Calculated properties

1. MoO2(NH3)* dissociation to MoO2* + NH3* on β-Mo2N(001) (Mo/N termination): harmonic transition-state theory on rev-vdW-DF2 (remark: this method missed its lab check on barriers) log10 of the rate constant of the forward reaction in s⁻¹ at 200 °C 6.1, log10 of the rate constant of the forward reaction in s⁻¹ at 300 °C 7.3, log10 of the rate constant of the forward reaction in s⁻¹ at 400 °C 8.2
2. (CH3)3CN(ads) → CH3C(CH2)(CH3)N(ads) + H(ads) on Mo(110) at a Cl precoverage of 7.1 nm⁻², cell cross-section 1.12 nm^2: harmonic transition-state theory on optB88-vdW//rev-vdW-DF2 (remark: the same calculation in rev-vdW-DF2 missed its lab check on clean surfaces' barriers; the layer rearranges into a higher form than its reference, and a lower one may exist) log10 of the rate constant of the forward reaction in s⁻¹ at 200 °C 2.5, log10 of the rate constant of the forward reaction in s⁻¹ at 300 °C 4.3, log10 of the rate constant of the forward reaction in s⁻¹ at 400 °C 5.5, log10(k_rev/s⁻¹) at 300 °C, per site at unit coverages 9.2
3. IrF2* + H* → IrF* + HF* on Ir(111): harmonic transition-state theory on optB88-vdW//rev-vdW-DF2 (remark: the same calculation in rev-vdW-DF2 missed its lab check on barriers) log10 of the forward rate constant in s⁻¹ at 200 °C, per site at unit coverages 9.3, log10 of the forward rate constant in s⁻¹ at 300 °C, per site at unit coverages 9.8, log10 of the forward rate constant in s⁻¹ at 400 °C, per site at unit coverages 10.1, log10(k_rev/s⁻¹) at 300 °C, per site at unit coverages 6.9
4. dissociation of adsorbed SiI2 into adsorbed SiI and I on the Co/Si-terminated CoSi(100) surface: harmonic transition-state theory on RPBE//rev-vdW-DF2 log10 of the rate constant of the forward reaction in s⁻¹ at 200 °C 10.7, log10 of the rate constant of the forward reaction in s⁻¹ at 300 °C 11.0, log10 of the rate constant of the forward reaction in s⁻¹ at 400 °C 11.2, log10(k_rev/s⁻¹) at 300 °C, per site at unit coverages 10.5, log10 of the reactive sticking probability at 300 °C 0.0
5. fragmentation of surface-bound Ni(CO)4 into surface-bound Ni(CO)3 and CO on NiSi(111) with Ni/Si termination and a pre-existing Si adlayer of 5.2 atoms nm⁻², cell cross-section 1.16 nm^2: harmonic transition-state theory on RPBE//rev-vdW-DF2 (remark: the surface itself rearranges; an adsorbed state may be short-lived; the barrier may be far too high, as the top wasn't joined to the reactant; no saddle, as the path falls straight to the products; the reactant is unbound in this method, so this means little) log10 of the rate constant of the forward reaction in s⁻¹ at 200 °C 13.0, log10 of the rate constant of the forward reaction in s⁻¹ at 300 °C 13.1, log10 of the rate constant of the forward reaction in s⁻¹ at 400 °C 13.1
6. SiHCl(a) → SiCl(a) + H(a) on the Rh(211) facet: harmonic transition-state theory on rev-vdW-DF2 (remark: this method missed its lab check on barriers) log10 of the rate constant of the forward reaction in s⁻¹ at 200 °C 11.6, log10 of the rate constant of the forward reaction in s⁻¹ at 300 °C 11.8, log10 of the rate constant of the forward reaction in s⁻¹ at 400 °C 12.0, log10(k_rev/s⁻¹) at 300 °C, per site at unit coverages 0.8
7. surface decomposition of SiClF* to SiCl* + F* on the Si termination of NiSi2(111): harmonic transition-state theory on RPBE//rev-vdW-DF2 log10 of the rate constant of the forward reaction in s⁻¹ at 200 °C 5.5, log10 of the rate constant of the forward reaction in s⁻¹ at 300 °C 6.7, log10 of the rate constant of the forward reaction in s⁻¹ at 400 °C 7.6, log10(k_rev/s⁻¹) at 300 °C, per site at unit coverages 4.9
8. the reaction Al(C2H5)* + H* → Al* + C2H6* on Al-terminated θ-CuAl2(001): harmonic transition-state theory on RPBE//rev-vdW-DF2 (remark: a lower minimum lies just before the saddle) log10 of the forward rate constant in s⁻¹ at 200 °C, per site at unit coverages -1.7, log10 of the forward rate constant in s⁻¹ at 300 °C, per site at unit coverages 0.7, log10 of the forward rate constant in s⁻¹ at 400 °C, per site at unit coverages 2.5